Computed values

Within r2SCAN+rVV10, a MoPt2-type VPt2(0 0 1) slab (16.9 Å film) (remark: doubtful: it includes the strain energy of another functional's geometry) is found to have a surface energy of 2.8 J/m².
a CoFe(11-20) slab [P-6m2] (6.2 Å film) was studied in MACE-MPA-0 (machine-learned potential), where its surface energy equals 2.3 J/m².
a dhcp cobalt(10-10) slab (8.6 Å film) was studied in PET-OMat-S (machine-learned potential), where its surface energy equals 2.3 J/m². In the lab, Co (phase not stated) shows a mean surface energy of 2.282 J/m² (high temperature, printed temperature unit doubtful).
Within PET-OMat-S (machine-learned potential), an Al6As5P(0 1 0) slab [Cm] (18.1 Å film) is found to have a surface energy of 0.7 J/m².
Within GGA-PBEsol, a La2CoNi(11-20) slab [R3m] (4.0 Å film) (remark: doubtful: it includes the strain energy of another functional's geometry) is found to have a surface energy of 1.3 J/m².
Within GGA-PBE, a C54-titanium disilicide(0 0 1) slab (4.3 Å film) (remark: doubtful: it includes the strain energy of another functional's geometry) is found to have a surface energy of 1.8 J/m².
Within GGA-PBEsol, an AuAgIn(11-20) slab [R3m] (4.7 Å film) is found to have a surface energy of 0.8 J/m².
The (110) surface of GaAlP2 [I-42d] (5.8 Å film) was studied in PET-OMat-S (machine-learned potential), where its surface energy equals 0.9 J/m².
Within GGA-PBEsol, a LaPd2Zn(10-10) slab [P6_3/mmc] (3.8 Å film) is found to have a surface energy of 1.5 J/m².
Within GGA-PBE, a HfNbCN(11-20) slab [P3m1] (7.7 Å film) (remark: doubtful: it includes the strain energy of another functional's geometry) is found to have a surface energy of 3.1 J/m².
Within PW91, a fcc iron(0 0 1) slab [Fm-3m] (5.2 Å film) (remark: not the ground state; doubtful: it includes the strain energy of another functional's geometry) is found to have a surface energy of 2.0 J/m². When Fe (γ, Fm-3m) is measured, the mean surface energy is 2.15 J/m² (high temperature, printed temperature unit doubtful).
Within GGA-PBEsol, a Fe2SeTe(11-20) slab [P-6m2] (3.9 Å film) is found to have a surface energy of 0.5 J/m².
a Co4Cu(0 0 1) slab [Immm] (6.1 Å film) was studied in LDA, where its surface energy equals 3.2 J/m².
Within PBEsol+U, a Sr2HfTiO6(1 0 0) slab [I4/m] (5.5 Å film) (remark: doubtful: it includes the strain energy of another functional's geometry) is found to have a surface energy of 1.3 J/m².
Within GGA-PBEsol, a δ-AuSn(10-10) slab [P6_3/mmc] (11.3 Å film) is found to have a surface energy of 0.7 J/m².
a CoWP(0 0 1) slab [Pnma] (6.7 Å film) was studied in GGA-PBE, where its surface energy equals 2.5 J/m².
Within GGA-PBEsol, a ZrTiSi4(1 1 0) slab [F222] (8.5 Å film) is found to have a surface energy of 2.3 J/m².
a Na4ZrCO6(1 0 0) slab [C2] (14.0 Å film) was studied in LDA (remark: doubtful: it includes the strain energy of another functional's geometry), where its surface energy equals 0.6 J/m².
The (001) surface of MgGeO3 [C2/m] (6.2 Å film) was studied in LDA (remark: doubtful: it includes the strain energy of another functional's geometry), where its surface energy equals 0.9 J/m².
a MnP-type palladium monosilicide(1 0 0) slab [Pnma] (11.1 Å film) was studied in GGA-PBEsol, where its surface energy equals 1.8 J/m².
Within GGA-PBEsol, the (100) surface of InGa4As5 [I-4] (9.1 Å film) is found to have a surface energy of 0.9 J/m².
Within GGA-PBE, the (110) surface of WGeSi [I4mm] (11.6 Å film) is found to have a surface energy of 2.0 J/m².
an Au5Ag(1 1 0) slab [C2/m] (8.2 Å film) was studied in MACE-MPA-0 (machine-learned potential), where its surface energy equals 0.9 J/m².
a 1T-nickel ditelluride(10-10) slab (16.6 Å film) was studied in GGA-PBEsol, where its surface energy equals 0.6 J/m².